First-principles data

## gaseous In(NMe2)3
r²SCAN+rVV10 results
energy change on forming the dimer from two monomers, per dimer: -2.11 eV

## gaseous GaH3
RPBE//r²SCAN+rVV10 results
remark: only r2SCAN+rVV10 has a lab check's verdict
energy change on forming the dimer from two monomers, per dimer: -0.95 eV

## gaseous Al(OCH3)3
RPBE//r²SCAN+rVV10 results
remark: only r2SCAN+rVV10 has a lab check's verdict
energy change on forming the dimer from two monomers, per dimer: -1.98 eV